reaction Rh(EtCp)(cod)* → Rh(cyclo[CH2CH2CHCHCH2CHCHCH])(EtCp)* + H* on Rh(211) precovered with 7.9 O per nm², 1.78 nm² cell, cod: 1,5-cyclooctadiene; RPBE//rev-vdW-DF2 (remark: the layer rearranges into a higher form than its reference, and a lower one may exist); transition-state energy referenced to the vapour-phase reactant: 2.83 eV
Ru(acac)2(CO)2* → Ru(acac)(CO)2* + acac* step on Ru(0001) with 5.0 H per 100 Å² preadsorbed, 1.59 nm² cell, acac: acetylacetonate; RPBE//rev-vdW-DF2 (remark: the search may have missed a lower arrangement of the layer; DFT didn't follow the whole path); transition-state energy referenced to the vapour-phase reactant: 1.51 eV
CH3OH* → CH3O* + H* on Mo(110) already carrying 1.7 × 10¹⁴ C6H6/cm², 1.75 nm² cell; r2SCAN+rVV10//rev-vdW-DF2 (remark: the same calculation in rev-vdW-DF2 missed its lab check on clean surfaces' barriers; any barrier to entering the layer is left out); transition-state energy referenced to the vapour-phase reactant: -0.55 eV
CH3CH(CH3)OH* dissociation to CH3C(CH3)OH* and H* on the Ir(111) surface at a Cp precoverage of 1.9 nm⁻², 1.61 nm² cell; r2SCAN+rVV10//rev-vdW-DF2 (remark: the same calculation in rev-vdW-DF2 missed its lab check on clean surfaces' barriers; the layer has a lower arrangement that the search missed; any barrier to entering the layer is left out); transition-state energy referenced to the vapour-phase reactant: -0.07 eV
H elimination from adsorbed Nb(CH3)3Cl2 to adsorbed Nb(CH2)(CH3)2Cl2 on Si-terminated NbSi2(10-12) already carrying 9.8 H/nm², 1.53 nm² cell; optB88-vdW//rev-vdW-DF2 (remark: the same calculation in rev-vdW-DF2 missed its lab check on clean surfaces' barriers; the surface itself rearranges; the layer rearranges into a higher form than its reference, and a lower one may exist); transition-state energy referenced to the vapour-phase reactant: -0.38 eV; transition-state energy relative to that on the clean surface, both referenced to the gas phase: 0.68 eV
elementary step Al(C2H5)2(Cp)* -> Al(C2H5)2* + (Cp)* on the Al/Ru-terminated RuAl(110) slab; RPBE//rev-vdW-DF2; transition-state energy referenced to the vapour-phase reactant: -0.78 eV
reaction SiH3N(CH3)2* → N(CH3)2* + SiH3* on Ru/Si-terminated CsCl-type RuSi(110) precovered with 16.5 Ru per nm², 0.97 nm² cell; RPBE//rev-vdW-DF2 (remark: the program warned about an electronic state; the path may rise further; only an estimate, as no saddle converged; a reactant or product has no intact minimum; further bonds break past the saddle); transition-state energy referenced to the vapour-phase reactant: 0.24 eV
the reaction MoOCl4* → MoCl4* + O* on Si-terminated tetragonal MoSi2(112) precovered with 5.6 I per nm², 1.24 nm² cell; r2SCAN+rVV10//rev-vdW-DF2 (remark: the same calculation in rev-vdW-DF2 missed its lab check on clean surfaces' barriers; the barrier may be too high, as the path starts above the reactants' lowest state; the surface itself rearranges; the layer rearranges into a higher form than its reference, and a lower one may exist; the search may have missed a lower arrangement of the layer; any barrier to entering the layer is left out); transition-state energy referenced to the vapour-phase reactant: -0.11 eV
the reaction Ni(CH2CHCH2)2* → Ni(CH2CHCH2)(CH2CHCH)* + H* on Al/Ni-terminated NiAl(110) precovered with 22.4 Ni per nm², 0.94 nm² cell; rev-vdW-DF2 (remark: this method missed its lab check on clean surfaces' barriers; the surface itself rearranges); transition-state energy referenced to the vapour-phase reactant: -2.46 eV
the reaction Co(tmeda)Cl2* → CoCl2* + tmeda* on Co/Si-terminated CoSi(100) precovered with 20.5 Co per nm², 1.56 nm² cell, tmeda: tetramethylethylenediamine; RPBE//rev-vdW-DF2 (remark: may include the slab's own magnetism; only an estimate, as no saddle converged; the top lies below the separated reactants or products); transition-state energy referenced to the vapour-phase reactant: -1.18 eV